First-principles data

Formula, Space group, System, experiment, Method, Remark, E_f [eV/atom]
Ca₄PSbO, "I4mm, no. 107", -, -, r²SCAN, doubtful: it includes the strain energy of another functional's geometry, -1.9
CdZnTe₂, "P3m1, no. 156", -, -, PBE, -, -0.4
Sn2Si6Ge5C3, C2, -, -, PBEsol, doubtful: it includes the strain energy of another functional's geometry, 0.5
Al₃P₂As, "P3m1, no. 156", -, -, SevenNet-l3i5 (machine-learned potential), -, -0.6
HfTaZr2Fe8, P3m1, -, -, RPBE, doubtful: it includes the strain energy of another functional's geometry, -0.2
BiInSe₃, "R3m, no. 160", "nanosheet, thickness 1 layer", -, LDA, doubtful: it includes the strain energy of another functional's geometry, -0.4
CsTeO4, I41/amd, -, -, PBE+D3(BJ), doubtful: it includes the strain energy of another functional's geometry, -0.9
Ti₄PdPt₃SnSi₃, "R3m, no. 160", -, -, r²SCAN, -, -0.9
CaHgAs, "P6̄2m, no. 189", -, -, PBE+D3, doubtful: it includes the strain energy of another functional's geometry, -0.6
In₅AlGa₂P₃Sb₅, "Pm, no. 6", -, -, r²SCAN, -, -0.2
rocksalt NbC, "Fm3̄m, no. 225", -, formation enthalpy -140.45 kJ/mol (298 K), WC, doubtful: it includes the strain energy of another functional's geometry, -0.6
NaLiCO3, C2/m, -, -, PBE, -, -1.7
ZnPb₃, "Pm3̄m, no. 221", -, -, MACE-MPA-0 (machine-learned potential), -, 0.1
Na₂CrO₄, "Cmcm, no. 63", -, "formation enthalpy -1329 kJ/mol (orthorhombic, 298 K)", PBEsol, -, -2.0
WSSe, "Cm, no. 8", -, -, LDA, doubtful: it includes the strain energy of another functional's geometry, -0.8
In₆Te₂SeS₃, "Cm, no. 8", -, -, PBE+D3(BJ), -, -0.4